Mg3IrCu (110) surface (Cmcm, #63), 8.6 Å thick / r2SCAN / surface energy: 1.24 J/m²
Sc2Hf2Co3 (10-11) surface (R-3m, #166), 11.2 Å thick / PBEsol / surface energy: 1.86 J/m²
Y3AuZn2 (11-20) surface (P-3m1, #164), 10.0 Å thick / HSE06 (remark: doubtful: it includes the strain energy of another functional's geometry) / surface energy: 1.09 J/m²
CaTaGe (101) surface (P4/nmm, #129), 14.3 Å thick / r2SCAN / surface energy: 1.73 J/m²